{"formula": "baddeleyite-type HfO2", "case": "Si_Hf–Cu_i complex, in its lowest form at each charge", "xc": "DFT-r2SCAN", "remark": "not checked against measurements", "lowest principal value of the elastic dipole (positive if it expands the crystal) (charge +3, Fermi level at the valence band top) [eV]": -9.9, "middle principal value of the elastic dipole (positive if it expands the crystal) (charge +3, Fermi level at the valence band top) [eV]": 6.0, "highest principal value of the elastic dipole (positive if it expands the crystal) (charge +3, Fermi level at the valence band top) [eV]": 12.2}